First-principles data

Ta4NbVC2N4 [P3m1]
functional: MACE-MPA-0 (machine-learned potential)
remark: doubtful: the cell and its end members may not have kept one structure
energy of mixing from Ta2NbCN2 and Ta2VCN2 in the P3m1 structure: 5.144 meV/atom